Computed values

Calculations on a surface O atom (bonded to Si, and to Hf of the adsorbate; level with the adsorbate-free surface's top heavy atom) beside the adsorbed product of the step O-H* + HfCl4 → O-HfCl3* + HCl on (2×1)-reconstructed Si(100) surface with one Si–OH and one Si–H per dimer, all Si–OH on the same side of the row (adsorption density 0.85 nm⁻²) with r²SCAN+rVV10 (remark: the product may have lower forms) yield a bond length d(O-Si) of 1.65 angstrom and a r(O_surf–Hf_ads) of 1.92 angstrom.
Calculations on the reaction Si-O + NH3 → Si-NH2 + H-O of one molecule with one Si-O bond in amorphous SiO2 of ordinary density, built by bond switching (at one 1.61 Å bond picked as typical, with the attacked Si bonded to 4 O, and the leaving O to 2 Si at an angle of 146° to the bond) with r²SCAN on r²SCAN+rVV10 geometries (remark: barely checked against measurements; the glass is a bond-switching model; probably about 0.2 eV too low, to judge by coupled cluster on molecules) yield a barrier height ΔE‡ relative to the infinitely separated molecule and glass of 2.09 eV.
Calculations on the second transition state in the aqueous oxidation of the Ga-P bond of Ga(OH)2(H2O)-PH2 (a cluster model of GaP) by HO2⁻ (3 further explicit waters, etchant at 1 mol/L, multistep oxidation; at this point: 2 H transfers) with B3LYP-D4/C-PCM yield a Ga(central)–P(leaving) bond length of 2.436 angstrom and a magnitude of the imaginary frequency ν‡ of 628 cm^-1.
Calculations on YNiGa4 [Cmcm] (r2SCAN structure, axes a < c < b) with HSE06 yield a ballistic-limit conductance per cross-sectional area, current crossing the (111) plane of 0.512 ×10¹⁵ S/m².
With r²SCAN, we obtain for monoclinic (P21/c) Hf0.5Zr0.5O2 with La on 6.25% and Al on 6.25% of cation sites and compensating vacancies on 3.12% of O sites (zero stress, one Hf14Zr14La2Al2O62 special quasirandom structure (SQS)) (remark: not checked against measurements; the polar phase is strongly distorted) a ΔE relative to the polar Pca2_1 phase of -27.2 meV per formula unit.
Calculations on the reaction OH(surface) + HCl(g) → Cl(surface) + H2O(g) on amorphous HfO2 with 6.7 OH per nm², after replacing 3.3 OH per nm² by Cl (1.20 nm² cell) with RPBE//r²SCAN+rVV10 (remark: not checked against measurements; a rebuilt layer, which a real surface needn't reach; one patch of a glass that a learned potential made) yield a cumulative average reaction energy up to this coverage, starting from zero of -0.36 eV and a coverage-averaged reaction energy, 1.7 nm⁻² → this coverage of -0.21 eV.
Calculations on the reaction Si-H + H2S → Si-SH + H2 of one molecule with one Si-H bond in hydrogenated amorphous silicon carbonitride (SiCN:H) with 39% H (modelled as Si36N22C28H54) (at one 1.49 Å bond picked as typical, with the attacked Si bonded to H at 1.49, N at 1.73, N at 1.78 and C at 1.95 Å, and the leaving H to 1 Si) with r²SCAN+rVV10 (remark: the glass is a bond-switching model) yield a ΔE_ZPE (free gas + empty glass → pre-reactive complex) of 0.04 eV, a ZPE(TS) − ZPE(free gas) − ZPE(empty glass) of 0.01 eV and a ZPE-corrected minus uncorrected reaction energy (relative to the free gas and the empty glass, by-product released to the gas phase) of -0.10 eV.
With rev-vdW-DF2//r²SCAN+rVV10, we obtain for the reaction [C2H3O2]* + MoCp2H2 → H* + [C2H3O2]MoH(C5H5)2* (MoCp2H2 = bis(cyclopentadienyl)dihydridomolybdenum) at a full inhibitor layer of acetic acid (bound by AcOH + OH* → C2H3O2* + H2O; 5.4 per nm²), less one molecule per cell, on a-Al2O3 with a surface OH coverage of 7.2 per nm² (1.11 nm² periodic slab model) (remark: not checked against measurements; one patch of a glass that a learned potential made; the reference layer relaxed to a lower form; the slab has a lower form) a reaction energy to the adsorbed products, relative to the separated reactants of 1.26 eV.
Calculations on antiperovskite TlY3C [Pm-3m] (structure optimized with r2SCAN) with r²SCAN + SOC + Boltzmann transport with a constant relaxation time (remark: the same calculation in r2SCAN missed its lab check on Hall coefficients for a constant mean free path; its Fermi surface is small, so slight doping could change this greatly) yield an ordinary R_H (295 K, B → 0) of -285 ×10⁻¹⁰ m³/C.
Calculations on adsorbed CNH2 on the Si termination of C49-TiSi2(021) (indexed with a < c < b) with optB88-vdW//rev-vdW-DF2 (remark: the same calculation in rev-vdW-DF2 missed its lab check) yield an energy of formation from CH4(g), NH3(g) and H2(g) of 1.46 eV.
With harmonic transition-state theory on RPBE//rev-vdW-DF2, we obtain for the reaction MoH2Cp2* + H* → MoH2(Cp)* + CpH* on Mo(110) (remark: the saddle is only one stage's, and another may be higher; DFT didn't follow the whole path) a log10 of the reverse rate constant in s⁻¹ at 300 °C, per site at unit coverages of -0.1.
Calculations on a surface Ga atom (bonded to 4 O, and to N of the adsorbate; 1.1 Å below the adsorbate-free surface's top heavy atom) beside the adsorbed product of the step O-In(NMe2)2* + H2O → O-In(NMe2)(OH)* + HNMe2 (earlier: In(NMe2)3 monomer binds at O-H and loses NMe2 as HNMe2) on amorphous InGaZnO4 surface at a coverage of 6.9 OH per nm² (adsorption density 0.86 nm⁻²) with PBEsol ΔSCF on r²SCAN+rVV10 geometries (remark: its lab check passed, but had no case like this; one small patch, and a learned potential made the glass; the surface is metastable, as it has a lower form; its calibration, in a metal, may not carry over; the product may have lower forms) yield a BE(Ga 2p3/2) relative to E_vac of the surface prior to adsorption (single-line experimental calibration) of 1121.67 eV.
Calculations on SiH2Br2 adsorbed on the clean Cu(111) surface (molecular adsorption, coverage 1.14 nm⁻²) with r²SCAN+rVV10 (remark: at best metastable, as a reacted form is lower in r2SCAN+rVV10) yield a Bader charge on the adsorbate (net, positive for electron loss) of -0.23 e and a work function change upon adsorption of -0.09 eV.
Calculations on interstitial C in beta-Ga2O3 [C2/m] (net spin 0 μB at charge +2 and 1 μB at charge +1) with HSE06 (remark: one charge is never the lowest (negative U); such values missed their lab check) yield a Franck–Condon shift d_FC in charge state +2, from the geometry of charge state +1 of 1.49 eV, a S_HR in charge state +2, from the geometry of charge state +1 of 33, an effective mode energy in charge state +2, one-dimensional +2/+1 configuration coordinate of 41 meV and an effective mode energy in charge state +1, one-dimensional +2/+1 configuration coordinate of 42 meV.
With rev-vdW-DF2, we obtain for CHNC* → CH* + CN* on Ru(0001) a length of the breaking N-C bond in the transition state of 1.80 angstrom, a TS imaginary mode frequency with a frozen slab (absolute value) of 537 cm^-1, a net adsorbate charge at the transition state from Bader analysis of -0.99 e and a change in forward activation energy on including zero-point energy of -0.08 eV.
Calculations on the gas-phase insertion TiCpCl3 + SiCl2 → Ti(SiCl3)CpCl2 with transition-state theory with Eckart tunneling on PBE0-D3(BJ)//ωB97X-D3(BJ) (remark: the same calculation in ωB97M-V missed its lab check on rates; overstated, as the saddle lies below the reactants; may be far slower at low pressure) yield a log10 of the bimolecular rate constant in cm³/(molecule·s) at 100 °C (high-pressure limit) of -13.1, a log10 of the bimolecular rate constant in cm³/(molecule·s) at 200 °C (high-pressure limit) of -13.8, a log10 of the bimolecular rate constant in cm³/(molecule·s) at 300 °C (high-pressure limit) of -14.2 and a log10 of the bimolecular rate constant in cm³/(molecule·s) at 400 °C (high-pressure limit) of -14.5.